* amorphous Si57B43 oxide: r²SCAN with HSE06's shift (remark: a learned potential made the glass) computed optical band gap Eg from the Tauc plot 8.27 eV, index of refraction (n) for 633 nm light 1.463
* non-crystalline As42Te58: r²SCAN with HSE06's shift (remark: a learned potential made the glass; this method failed a lab check: Tauc gap, between like materials) computed optical band gap Eg from the Tauc plot 0.603 eV
* non-crystalline Ge20P10Te30Se40: r²SCAN with HSE06's shift (remark: a learned potential made the glass; this method failed a lab check: Tauc gap, between like materials) computed optical band gap Eg from the Tauc plot 1.03 eV
* non-crystalline Si0.89Al0.11O0.669N0.851: r²SCAN with HSE06's shift (remark: a learned potential made the glass) computed optical band gap Eg from the Tauc plot 5.00 eV, index of refraction (n) for 633 nm light 1.821
* non-crystalline Si0.55Al0.28Y0.17O0.71N0.71: r²SCAN with HSE06's shift (remark: a learned potential made the glass) computed optical band gap Eg from the Tauc plot 4.83 eV, index of refraction (n) for 633 nm light 1.901
* amorphous As27Si8Te40Se25: r²SCAN with HSE06's shift (remark: a learned potential made the glass; this method failed a lab check: Tauc gap, between like materials) computed optical band gap Eg from the Tauc plot 0.869 eV
* non-crystalline Ge11Sb11Se66Te12: r²SCAN with HSE06's shift (remark: a learned potential made the glass; this method failed a lab check: Tauc gap, between like materials) computed optical band gap Eg from the Tauc plot 1.22 eV
* amorphous Si46Mg25Al23B6 oxynitride with 30% N: r²SCAN with HSE06's shift (remark: a learned potential made the glass) computed optical band gap Eg from the Tauc plot 5.19 eV, index of refraction (n) for 633 nm light 1.710
* non-crystalline B0.58Ca0.37Al0.05O0.604N0.474: r²SCAN with HSE06's shift (remark: a learned potential made the glass) computed optical band gap Eg from the Tauc plot 4.72 eV, index of refraction (n) for 633 nm light 1.790
* amorphous B50Zn22Si20Al8 oxide: r²SCAN with HSE06's shift (remark: a learned potential made the glass) computed optical band gap Eg from the Tauc plot 5.43 eV, index of refraction (n) for 633 nm light 1.557
* non-crystalline 55.6ZrO2-33.3TiO2-11.1La2O3 (mol%): r²SCAN with HSE06's shift (remark: a learned potential made the glass) computed optical band gap Eg from the Tauc plot 4.51 eV, index of refraction (n) for 633 nm light 2.220
* non-crystalline Si0.65Ca0.35O0.66N0.66: r²SCAN with HSE06's shift (remark: a learned potential made the glass) computed optical band gap Eg from the Tauc plot 4.88 eV, index of refraction (n) for 633 nm light 1.834
* non-crystalline 30.2La2O3-24.8Ta2O5-27.9TiO2-17.1HfO2 (mol%): r²SCAN with HSE06's shift (remark: a learned potential made the glass) computed optical band gap Eg from the Tauc plot 4.70 eV, index of refraction (n) for 633 nm light 2.096
* non-crystalline 49.2La2O3-41.3TiO2-9.5Nb2O5 (mol%): r²SCAN with HSE06's shift (remark: a learned potential made the glass) computed optical band gap Eg from the Tauc plot 4.76 eV, index of refraction (n) for 633 nm light 2.104
* amorphous La51Sc35Lu14 oxide: r²SCAN with HSE06's shift (remark: a learned potential made the glass) computed optical band gap Eg from the Tauc plot 5.18 eV, index of refraction (n) for 633 nm light 2.075
* non-crystalline 50SnO2-25GeO2-20WO3-5SiO2 (mol%): r²SCAN with HSE06's shift (remark: a learned potential made the glass) computed optical band gap Eg from the Tauc plot 3.55 eV, index of refraction (n) for 633 nm light 1.921
* non-crystalline 57.4Al2O3-16.5B2O3-26.1ZrO2 (mol%): r²SCAN with HSE06's shift (remark: a learned potential made the glass) computed optical band gap Eg from the Tauc plot 5.66 eV, index of refraction (n) for 633 nm light 1.758
* non-crystalline Si0.72Al0.28O0.491N0.912: r²SCAN with HSE06's shift (remark: a learned potential made the glass) computed optical band gap Eg from the Tauc plot 4.98 eV, index of refraction (n) for 633 nm light 1.858
* non-crystalline 34.6B2O3-46.2SiO2-19.2Y2O3 (mol%): r²SCAN with HSE06's shift (remark: a learned potential made the glass) computed optical band gap Eg from the Tauc plot 6.65 eV, index of refraction (n) for 633 nm light 1.611
* non-crystalline 79.5SiO2-20.5Al2O3 (mol%): r²SCAN with HSE06's shift (remark: a learned potential made the glass) computed optical band gap Eg from the Tauc plot 6.35 eV, index of refraction (n) for 633 nm light 1.500
* non-crystalline Ge15Se50Te35: r²SCAN with HSE06's shift (remark: a learned potential made the glass; this method failed a lab check: Tauc gap, between like materials) computed optical band gap Eg from the Tauc plot 1.06 eV
* non-crystalline Zr0.62La0.38O1.272N0.359: r²SCAN with HSE06's shift (remark: a learned potential made the glass) computed optical band gap Eg from the Tauc plot 3.66 eV, index of refraction (n) for 633 nm light 2.280
* amorphous Hf65Si35 oxynitride with 50% N: r²SCAN with HSE06's shift (remark: a learned potential made the glass) computed optical band gap Eg from the Tauc plot 3.65 eV, index of refraction (n) for 633 nm light 2.264
* amorphous B50Y32Al18 oxide: r²SCAN with HSE06's shift (remark: a learned potential made the glass) computed optical band gap Eg from the Tauc plot 6.57 eV, index of refraction (n) for 633 nm light 1.724